DFT results

Q: What does HISS give for MnPbSnZr6 [P-6]?
A: The calculated band gap Eg is 0.00 eV.

Task: estimate the HSE06 result for the (100) surface of Pb5SSe3Te [I4mm] (4.3 Å film).
Answer: calculated band gap Eg 2.10 eV

Q: What does N12 give for HfSi2Ti2 [P4/mbm]?
A: The calculated band gap Eg is 0.00 eV.

Task: estimate the HSE06 result for Cu2In(001) [Cmcm] (6.4 Å thick layer).
Answer: calculated band gap Eg 0.00 eV

Q: What does SCAN+rVV10 give for a (100) slab of AlGeSc (film thickness ~8 Å, plane indexed on the ordered lattice, Ga replacing the outermost Al atoms)?
A: The calculated band gap Eg is 0.00 eV.

Task: estimate the HISS result for Co2NiSi2Ti [Pmn21].
Answer: calculated band gap Eg 0.00 eV

Task: estimate the LDA result for CuNi4Pt5 [P4/mmm].
Answer: calculated band gap Eg 0.00 eV

Q: What does LDA give for a nanosheet of HgSe2Sn [R3m] (2-layer) (remark: doubtful: so small a gap may close between the k-points)?
A: The calculated band gap Eg is 0.05 eV.

Task: estimate the HSE06 result for MgAgAs-type LuPtSb(110) (11.4 Å thick layer).
Answer: calculated band gap Eg 0.18 eV

Q: What does HSE06 give for HgI4In2Pb [C2/m]?
A: The calculated band gap Eg is 1.80 eV.

Task: estimate the AM05 result for Mg6STe3Se2 [C2/m].
Answer: calculated band gap Eg 1.01 eV

Task: estimate the PBEsol result for FeHfMgSc(110) [P4mm] (4.3 Å thick layer).
Answer: calculated band gap Eg 0.00 eV

Q: What does HSE06 give for Ga3La2N6Y [C2]?
A: The calculated band gap Eg is 3.78 eV.

Q: What does PBEsol give for BaF6Os(11-20) [R-3m] (3.8 Å thick layer)?
A: The calculated band gap Eg is 0.00 eV.

Task: estimate the HSE06 result for AlAuCa [P-62m].
Answer: calculated band gap Eg 0.00 eV

Q: What does rev-vdW-DF2 give for a sheet of ZrSHCl [R3m] (2 layers)?
A: The calculated band gap Eg is 0.91 eV.

Task: estimate the r2SCAN+D3(BJ) result for HfZrSn2S8 [P2/m].
Answer: calculated band gap Eg 0.31 eV

Q: What does HSE12 give for the (11-20) surface of TiPd4Al3 [R-3m] (4.3 Å film)?
A: The calculated band gap Eg is 0.00 eV.

Task: estimate the HISS result for As2Ni4Sc [P42/mnm].
Answer: calculated band gap Eg 0.00 eV

Q: What does GW (G0W0@r2SCAN) give for a nanosheet of Cl2Ni [P63mc] (2-layer)?
A: The calculated band gap Eg is 5.24 eV.
As measured, bulk Cl2Ni (R-3m) has a band gap of 4.7 eV.

Q: What does HSE06 give for a (100) film of Ir3Ni (about 8 Å thick, with Ru for the outermost Ir)?
A: The calculated band gap Eg is 0.00 eV.

Task: estimate the MS-B86bl result for CuRu2Sc3 [P4/mmm].
Answer: calculated band gap Eg 0.00 eV

Task: estimate the optB88-vdW result for CaSnZn(110) [F-43m] (11.7 Å thick layer).
Answer: calculated band gap Eg 0.00 eV

Q: What does HSE06 give for phenacite-type Ge3N4(0001) (7.7 Å thick layer)?
A: The calculated band gap Eg is 2.23 eV.

Q: What does r2SCAN give for the (010) surface of Ti3AuAl2 [Cmmm] (11.7 Å film)?
A: The calculated band gap Eg is 0.00 eV.

Q: What does HSE06 give for Ge7Nb10(10-11) [P-31m] (8.4 Å thick layer)?
A: The calculated band gap Eg is 0.00 eV.

Task: estimate the HSE06 result for As3Cd3Pb2Sb3Sn [Cm].
Answer: calculated band gap Eg 0.00 eV

Task: estimate the revTPSS result for Ir2NbSb2Y [Pmn21].
Answer: calculated band gap Eg 0.66 eV

Q: What does HISS give for a nanosheet of AlGeTe3 [P-31m] (1-layer)?
A: The calculated band gap Eg is 2.22 eV.

Task: estimate the HSE12 result for the (010) surface of Cd2HgSeTe2 [Cmc21] (3.9 Å film).
Answer: calculated band gap Eg 2.50 eV

Q: What does HSE06 give for a (001) slab of Ge6NbTi2 (~14 Å slab cut parallel to {0001} of the hexagonal parent structure, with Mo occupying the outermost Ti sites)?
A: The calculated band gap Eg is 0.00 eV.

Q: What does PBEsol+DMFT give for the (001) surface of MnFeB3 [Cmcm] (5.9 Å film)?
A: The calculated band gap Eg is 0.00 eV.